Computed values

When Bi1 Ga2 Nb4 Rh4 Sb1 in I$\bar{4}$, No. 82 is calculated with DFT (PBEsol) (remark: without LO-TO splitting), the top optical phonon is 251 cm-1. When the Ti-Pd compound Ti$_{5}$Pd in Cmmm, No. 65 (+1% uniaxial deformation along [100]) is calculated with MACE-MPA-0 (machine-learned potential) (remark: without LO-TO splitting), the top optical phonon is 208 cm-1. We ran DFT (PBEsol) on the Cr-Mo-Fe compound Cr$_{2}$MoFe in R$\bar{3}$m, No. 166 and found that its volume is 12.2 Å³/atom. We ran r2SCAN+SOC on Au2 Cu1 Ga3 Sn3 Zr3 in P$\bar{1}$, No. 2 (-1% (010) biaxial strain) and found that its density of states within about 0.4 eV of the Fermi level is 0.383 states/eV per atom. When sodium copper sulfide (NaCu$_{3}$S$_{2}$) in P$\bar{3}$m1, No. 164 is calculated with DFT (PBEsol), the bulk modulus is 25 GPa. We ran TM on Cd1 In4 S1 Sb4 in R3m, No. 160 and found that its volume is 32.7 Å³/atom. When Bi2 In7 P3 Sb2 in R3m, No. 160 is calculated with PET-OMAD-S (machine-learned potential), the energy of formation is -0.03 eV/atom. We ran r2SCAN meta-GGA on Cs1 O8 S2 Sc1 in P$\bar{3}$m1, No. 164 (in the RbScS$_{2}$O$_{8}$ lattice) and found that its mean distance to the nearest neighbour is 1.655 Å and its mean distance from the Cs site to its 12 nearest neighbours is 3.179 Å. Experiment gives Ga1 H1 O2 (α, orthorhombic, Pnma) an optical gap of 5.27 eV (direct allowed, sol-gel film on quartz annealed at 300 C, UV-VIS absorption). We ran r2SCAN meta-GGA on Ga1 H1 O2 in R$\bar{3}$m, No. 166 (in the HAlO$_{2}$ lattice) and found that its theoretical band gap is 5.23 eV. When strontium cadmium oxide (Sr$_{2}$CdO$_{3}$) in Immm, No. 71 is calculated with evGW0@PBEsol, the theoretical band gap is 3.16 eV. We ran DFT (PBEsol) on NbPdSi in P-62m and found that its bulk modulus is 212 GPa. We ran HSE06 hybrid DFT on the Sr-Cu-Ga compound Sr$_{2}$CuGa in R3m, No. 160 and found that its density of states within about 0.2 eV of the Fermi level is 0.674 states/eV per atom.